First-principles data

Compound  Space group  Case  Theory  Remark  Result
amorphous In-Ga mixed oxide with a molar In-to-Ga ratio of 3:1  -  In atom (bonded to 6 O; 3.92 Å from the defect) at an O vacancy holding one H (charge +1; as H on metal; the missing O was bonded to 1 In and 2 Ga; nearest metals Ga at 1.8 Å, Ga at 2.2 Å, In at 2.3 Å, In at 3.2 Å and Ga at 3.2 Å)  LAK on r²SCAN geometries  such values missed their lab check, which had only other elements; a learned potential made the glass; the sign means little, as η is near 1  ¹¹⁵In C_Q -177 MHz
bare Ru(0001)  -  reaction Ru(PhEt)(Et-chd) → Ru(PhEt)* + Et-chd* (Ru(PhEt)(Et-chd) = (1-ethyl-1,4-cyclohexadiene)(ethylbenzene)ruthenium) at a full inhibitor layer of trimethoxy(propyl)silane (bound by Si(nPr)(OMe)3 → SiC6H15O3* + ½ H2; 1.9 per nm²), less one molecule per cell,, 1.57 nm² cell, gas at 10 Pa  transition-state theory on rev-vdW-DF2//r²SCAN+rVV10  not checked against measurements; a by-product's leaving isn't counted; an upper limit; with estimated vibrations  log10 of the net turnover frequency in s⁻¹ at 150 °C, neglecting competing reactions 4.2; log10 of the net turnover frequency in s⁻¹ at 250 °C, neglecting competing reactions 4.1; log10 of the net turnover frequency in s⁻¹ at 350 °C, neglecting competing reactions 3.8
single interstitial Cu atom in a-HfAl2O5  -  ensemble mean over amorphous models, lowest-energy site in each  r²SCAN+rVV10 on r²SCAN geometries  not checked against measurements; a learned potential made the glass  transition level ε(+/2+) measured from the VBM 1.46 eV
InGaZnO4 in a low-density amorphous state at 4.75 g/cm³  -  Zn atom (bonded to 3 O; 2.38 Å from the defect) at interstitial H (charge +1; as a hydroxyl; nearest metals Zn at 2.4 Å, Ga at 2.5 Å, Zn at 2.7 Å, Zn at 3.3 Å and Zn at 3.3 Å)  r2SCAN meta-GGA  such values missed their lab check; a learned potential made the glass; includes a lasting rearrangement of the glass  ⁶⁷Zn quadrupole coupling constant (C_Q) 45.3 MHz; quadrupole asymmetry parameter η 0.48
perovskite SrTiO3  -  (110) film at -3% biaxial strain, space group Imm2, pseudocubic axes a ≤ b, single domain at 0 K and fixed strain  r²SCAN+rVV10 with PBEsol's Born charges and ε∞  this method missed its lab check; a very soft mode makes the permittivity uncertain normal to the film; functionals disagree on whether it's polar; the cell is polar, so this may be a frozen ferroelectric's response; omits the quantum motion that keeps real SrTiO3 non-polar  avg. static dielectric constant κ 314; static k value in the film thickness direction 580; static κ along the a axis 433; static relative permittivity along the b axis 434; static εr along c 74.2
Au on Ta's site in amorphous TaN  -  mean over sites  r2SCAN meta-GGA  a learned potential made the glass  QB(Au) -0.54 e; atomic volume of Au from Bader analysis 19.6 Å^3; Au magmom 0.0 Bohr magnetons; dNN of Au 2.32 Å
free-standing (110) slab of tetragonal (P42/nmc) ZrO2 with 6 cation layers  -  hkl in the 3.6 × 3.6 × 5.2 Å cell setting, 2 HCl/26 Å² adsorbed on each face  r²SCAN+rVV10  not checked against measurements; it may have no barrier to the lower form; only metastable  mean bond distance for surface chlorine with 1 nearest-neighbour cation 2.47 Å; average Bader charge q(Cl) at surface sites with 1 nearest-neighbour cation -0.65 e; average bond length of 4-fold coordinated surface O 2.22 Å; average Bader charge on surface O atoms bonded to 4 cations -1.34 e; mean cation–OH bond distance for 2-fold coordinated OH at the surface 2.13 Å; ⟨q_Bader⟩ of μ_2-OH at the surface -0.67 e
gas-phase electron-impact dissociative ionization HF + e⁻ → F⁺ + H + 2e⁻  -  -  r²SCAN-D4//ωB97X-D3(BJ)  not checked against measurements  thermodynamic threshold (T = 0 K) 23.21 eV
AlN  P63mc  ordered alloy with Sc on 1 of 2 Al sites, wurtzite structure, neutral AlScN2 cell of symmetry P3m1, Sc fills whole (0001) planes, in shear on (10-10) along [-12-10], other stresses relaxed  r2SCAN meta-GGA  -  bond distance r_Al–N (bond with the largest elongation, shear strain 0%) 1.980 Å; bond distance r_Al–N (bond with the largest elongation, shear strain 1.4%) 1.986 Å; bond distance r_Al–N (bond with the largest elongation, shear strain 3.5%) 1.996 Å; bond distance r_Al–N (bond with the largest elongation, shear strain 7%) 2.012 Å; bond distance r_Al–N (bond with the largest elongation, shear strain 10.5%) 2.027 Å; bond distance r_Al–N (bond with the largest elongation, shear strain 14%) 2.040 Å
clean tungsten (110) surface  -  pentakis(dimethylamido)tantalum adsorbed on a full inhibitor layer of bis(dimethylamino)dimethylsilane (bound by SiMe2(NMe2)2 → SiC4H12N* + C2H6N*; 1.3 per nm²), 1.48 nm² supercell, gas pressure 10 Pa  transition-state theory on r²SCAN+rVV10  not checked against measurements; with estimated vibrations  log10(θ) at adsorption-desorption equilibrium for the intact molecule, 250 °C, reactions ignored -9.5
hydroxylated wurtzite ZnO(0001), with 5.6 bridging OH per nm²  -  O atom (in CH3O3S; bonded to S, and to Zn of the surface; accepting an H bond from O; one of 3 alike) of the adsorbed product of the step OH* + MeSO3H → O3SMe* + H2O, coverage 0.92 per nm²  HSE06 ΔSCF on r²SCAN+rVV10 geometries  its lab check passed, but had no case like this; the slab has an unscreened polarization field; the slab's own field lowers the top's lines by roughly 0.2 eV against the substrate's; the product may have lower forms  O 1s XPS binding energy referred to the vacuum level of the surface before adsorption and calibrated to a single measured peak 536.13 eV; O 1s chemical shift referenced to the substrate's own O 1s line 3.02 eV
a-HfO2 with an OH site density of 6.7 sites/nm²  -  reaction O-H* + Hf(NMe2)4 → O-Hf(NMe2)3* + HNMe2 (Hf(NMe2)4 = tetrakis(dimethylamido)hafnium) at a full inhibitor layer of hexamethyldisilazane (bound by SiMe3(NHSiMe3) + H* → SiC3H9* + SiC3H11N; 2.5 per nm²), less one molecule per cell,, 1.19 nm² supercell, gas pressure 10 Pa  transition-state theory on r²SCAN+rVV10  not checked against measurements; from a constrained structure, not a true saddle; one patch of a glass that a learned potential made; the top may be a constrained point on the way into the layer; with estimated vibrations  Arrhenius activation energy referenced to the adsorbed state at 250 °C 0.17 eV; log10 A (s⁻¹), reaction from the adsorbed state, 250 °C 12.1; log10 of the surface reaction rate constant relative to the adsorbed state, k in s⁻¹, T = 250 °C 10.4; base-10 logarithm of the reverse rate coefficient in s⁻¹ at 250 °C 11.6; log10 of the reaction probability at 250 °C -0.2